1. H-terminated Si(111) with one H per top-layer Si atom, etch step (*Si)2SiCl2 + HCl(g) → (*Si)SiCl3 + *SiH (HCl breaking the Si-Si back bond; once the site has reacted with 1 HCl), simulation cell with a 1.15 nm² cross-section parallel to the surface: ωB97M-V//r2SCAN+rVV10 with a CCSD(T) cluster correction (remark: not checked against measurements) pre-reaction adsorption energy, negative for a bound state -0.19 eV, ΔE from the separated reactants to the product -0.43 eV